Simulation summary

We ran TM on hexagonal RbLiWO$_{4}$ (P6$_{3}$) and found that its energy of formation is -2.21 eV per atom.
We ran LDA on MgCu2SiSe4 (I-42m) and found that its energy of formation is -0.47 eV per atom.
We ran HSE06 on rhombohedral CdSnF$_{6}$ (R-3) (remark: doubtful: it includes the strain energy of another functional's geometry) and found that its energy of formation is -2.51 eV per atom.
When hexagonal La$_{2}$PtBi$_{2}$ (P6$_{3}$/mmc) is calculated with SevenNet-l3i5 (machine-learned potential), the energy of formation is -0.97 eV per atom.
We ran r²SCAN-L on LaGaPBi (C2221) (remark: doubtful: it includes the strain energy of another functional's geometry) and found that its energy of formation is -0.74 eV per atom.
When SrCaIr2Al6 (Amm2) is calculated with PET-OMat-S (machine-learned potential), the energy of formation is -0.51 eV per atom.
When tetragonal ordered SrYO$_{2}$I$_{0.5}$Br$_{0.5}$ (P4mm) is calculated with BEEF-vdW (remark: doubtful: it includes the strain energy of another functional's geometry), the energy of formation is -2.94 eV per atom.
We ran SevenNet-0 (machine-learned potential) on orthorhombic GaNbF$_{8}$ (Cmmm) and found that its energy of formation is -2.72 eV per atom.
When cubic In$_{2}$Si (Fm-3m) is calculated with r2SCAN, the energy of formation is 0.25 eV per atom.
When monoclinic Au$_{3}$AlSbAs (P2$_{1}$/m) is calculated with r2SCAN (remark: doubtful: it includes the strain energy of another functional's geometry), the energy of formation is -0.04 eV per atom.
We ran PET-OMat-S (machine-learned potential) on monoclinic Zr$_{4}$CoPdP$_{2}$ (Pm) and found that its energy of formation is -0.97 eV per atom.
We ran SCAN on orthorhombic TlNbF$_{8}$ (Amm2) (remark: doubtful: it includes the strain energy of another functional's geometry) and found that its energy of formation is -2.63 eV per atom.